hydroxylated low-cristobalite SiO2(101) with 4.9 non-geminal silanols per nm², etch step (*O)2SiF2 + HCl(g) + H2O(g) → (*O)SiClF2 + *OH + H2O(g) (HCl breaking the Si-O back bond, with H2O as the proton's relay; once the site has reacted with 1 HF), periodic surface cell, 1.63 nm² in area by ωB97M-V//r2SCAN+rVV10 (remark: r2SCAN+rVV10 missed its lab check on barriers; a higher saddle may lie on the way; the saddle covers only a later part of the step; the saddle covers only part of the step) => intrinsic barrier from the adsorbed state 0.96 eV